First-principles data

compound & case & theory & remark & result \\
\hline
the gas-phase reaction GeH3(vinyl) → GeH4 + C2H2 & - & transition-state theory on CCSD(T)//PBE0-D3(BJ) & not checked against measurements & log10 of the high-pressure-limit rate constant in s⁻¹ at 200 °C -29.5; log10 of the high-pressure-limit rate constant in s⁻¹ at 300 °C -21.9; log10 of the high-pressure-limit rate constant in s⁻¹ at 400 °C -16.5 \\
the intermediate in the aqueous cleavage of the Si-H bond of Si(SiH3)3-H (a cluster model of silicon) by water (helped by ethylenediamine) & 3 further explicit waters, etchant at 1 mol/L, associative path; at this point: adduct & ωB97M-V/SMD//B3LYP-D4 & - & Wiberg index of the scissile Si–H bond to the leaving group 0.88; partial charge on the central Si from IAO population analysis 0.41 e; IAO-derived partial atomic charge on the H being displaced -0.16 e; Wiberg index of the Si–O bond just formed 0.40 \\
W(110) with adsorbed W(CH2)(CH3) & - & rev-vdW-DF2 & - & net QTAIM charge on the adsorbate -0.89 e; work function shift on adsorption at 1 adsorbate per 1.14 nm² -0.79 eV; ω_max of the adsorbate (harmonic) 2962 cm^-1 \\
the gas-phase oxidative addition Rh(acac)(cod) + H2 → RhH2(acac)(cod) & acac: acetylacetonate, cod: 1,5-cyclooctadiene & r2SCAN-D4//ωB97X-D3(BJ) & the same calculation in ωB97M-V missed its lab check on transition metals' reaction enthalpies; a species has a lower, rearranged form & enthalpy of reaction at 298 K 47.0 kJ/mol \\
gas-phase reaction AsH2(OMe) → AsH3 + HCHO & - & transition-state theory on CCSD(T)//PBE0-D3(BJ) & not checked against measurements & log10 of the high-pressure-limit rate constant in s⁻¹ at 200 °C -20.0; log10 of the high-pressure-limit rate constant in s⁻¹ at 300 °C -14.2; log10 of the high-pressure-limit rate constant in s⁻¹ at 400 °C -10.1 \\
gas-phase reaction WEtCl5 → WCl5 + Et & - & ωB97M-V//PBE0-D3(BJ) & spin-orbit coupling is treated only roughly & bond dissociation enthalpy at 298 K 76.4 kJ/mol; ΔrG (298 K, 1 bar) 22 kJ/mol; ΔrG (500 K, 1 bar) -15 kJ/mol; ΔrG (700 K, 1 bar) -51 kJ/mol \\
ZnEt2 adsorbed on bare bixbyite In2O3(111) & adsorbed as the whole molecule, 0.56 per square nanometre & RPBE-D3//r2SCAN+rVV10 & not checked against measurements; at best metastable, as a reacted form is lower in r2SCAN+rVV10 & energy of adsorption, negative when adsorption is favorable -0.84 eV \\
rutile SnO2 & O vacancy defect, charge +1, spin 1/2, about C2v symmetry, nucleus: Sn with 6 O at 2.05 to 2.12 Å, 3.71 Å from the atom with the most spin & DFT-HSE06 & - & net spin within the atom's Voronoi cell 0.013 electrons; atomic s spin population ρs (PAW sphere) 0.012 electrons; p contribution to the site's PAW-sphere spin magnetisation 0.005 electrons; d-orbital spin population in the atom's PAW sphere 0.004 electrons; f-orbital spin population in the atom's PAW sphere 0.001 electrons \\
alpha-GaN & N vacancy defect, charge +2, spin 1/2, about C3v symmetry, nucleus: Ga with 4 N at 1.93 to 2.00 Å, 5.3 Å from the atom with the most spin, mean of 3 alike & DD-PBE0 on HSE06 geometries & this charge is never the stable one & ⁶⁹Ga nuclear quadrupole coupling eQV_zz/h 17.2 MHz; net spin within the atom's Voronoi cell 0.003 electrons \\
a-Al2O3 with an OH site density of 7.2 sites/nm² & reaction Mo(CO)6 → Mo(CO)5* + CO at a full inhibitor layer of HCOOH (bound by HCOOH + OH* → CHO2* + H2O; 4.5 per nm²), less one molecule per cell,, 1.11 nm² surface unit cell & rev-vdW-DF2//r2SCAN+rVV10 & not checked against measurements; one patch of a glass that a learned potential made; the slab has a lower form & ETS − E(separated reactants) 1.03 eV; activation energy Ea referenced to the adsorbed state 1.52 eV; reaction energy from the separated reactants to the adsorbed products 0.89 eV; E(separated products) − E(separated reactants) 1.04 eV \\
bare m-HfO2(-111) surface & ordered monolayer of the thiol C4H10S (R-SH → RS* + H*, R = butyl, H* on a surface anion), molecular coverage 2.29 nm⁻², 1 per periodic cell & rev-vdW-DF2 & this kind of calculation missed its lab check; such changes were mostly too negative & work function shift ΔΦ on coating (vacuum-level step, excluding band bending) -0.79 eV \\
amorphous InGaZnO4 of low density (5.53 g/cm³) & random O atom, defect-free & r2SCAN with half a core hole & such values missed their lab check; a learned potential made the glass & 1-standard-deviation spread in the center of gravity of the O K-edge absorption spectrum over 32 sites 0.24 eV; centroid of the O K-edge X-ray absorption spectrum from 528 to 548 eV, broadened by 1 eV, aligned to the experimental peak of ZnO and averaged over the 4 O sites coordinated by 2 In and 1 Ga 538.77 eV; centroid of the O K-edge X-ray absorption spectrum between 528 and 548 eV, broadened by 1 eV, aligned to the experimental peak of ZnO and averaged over the 3 sites where O is coordinated by 2 In, 1 Ga and 1 Zn 538.70 eV; centroid of the O K-edge X-ray absorption spectrum from 528 to 548 eV, broadened by 1 eV, aligned to the experimental peak of ZnO and averaged over the 3 O sites coordinated by 2 In and 2 Zn 538.53 eV; centroid of the O K-edge X-ray absorption spectrum between 528 and 548 eV, broadened by 1 eV, aligned to the experimental peak of ZnO and averaged over the 8 sites where O is coordinated by 1 In, 1 Ga and 1 Zn 538.87 eV; centroid of the O K-edge X-ray absorption spectrum between 528 and 548 eV, broadened by 1 eV, aligned to the experimental peak of ZnO and averaged over the 3 sites where O is coordinated by 1 In, 1 Ga and 2 Zn 539.01 eV \\